Calculated properties

HSE12s run on tetragonal Al₄CaRhSi₂ [P4/mmm, tetragonal] finished: calculated band gap = 0.00 eV
r²SCAN run on CsAgS [P-6m2] finished: lowest optical phonon at the zone centre (negative if imaginary) = 66.40 cm⁻¹